Calculated properties

At the DFT (r2SCAN) level, a hexagonal zirconium(II) oxide(11-20) slab shows a surface energy of 1.77 J/m².
At the r2SCAN+rVV10 level, the (010) surface of RbAgCdTe2 (space group Cccm) (remark: may be polar) shows a surface energy of 0.67 J/m².
At the r2SCAN+rVV10 level, a monoclinic AuAgSb2Te2(111) slab (space group Cc) shows a surface energy of 0.47 J/m².
At the DFT (r2SCAN) level, an orthorhombic NiMoB2(001) slab (space group Pnma) (no spin) shows a surface energy of 2.53 J/m².
According to r2SCAN+rVV10, a trigonal Al2NaGeAs(11-20) slab (space group P3m1) has a surface energy of 0.79 J/m².
According to DFT (r2SCAN), a hexagonal Cr4CN3(20-21) slab (space group P-6m2) has a surface energy of 2.08 J/m².
According to r2SCAN+U, a cubic Bi2NaSbO6(100) slab (space group Pa-3) has a surface energy of 0.99 J/m².
According to DFT (r2SCAN), the (110) surface of La2NiN2 (space group I4/mmm) (no spin) has a surface energy of 0.87 J/m².
According to DFT (r2SCAN), the (10-14) surface of Co4PtGa5 (space group R-3m) has a surface energy of 1.63 J/m².
At the DFT (r2SCAN) level, a tetragonal Ni4TiHf3Ge4(111) slab (space group I-42m) (no spin) (remark: may be polar) shows a surface energy of 2.35 J/m².
At the DFT (r2SCAN) level, a tetragonal Sn3GaInMg3Sb8(120) slab (space group P-4) shows a surface energy of 0.63 J/m².
At the DFT (r2SCAN) level, a hexagonal YbLa4Si3O13(10-10) slab (space group P63) shows a surface energy of 1.49 J/m².